r2SCAN+U gives CaCs2F14FeZr2 (Amm2, No. 38) a volume per atom of 16.2 Å3/atom.

r2SCAN meta-GGA gives Al3Cl3I12La2 (R32, No. 155) a volume per atom of 66.7 Å3/atom.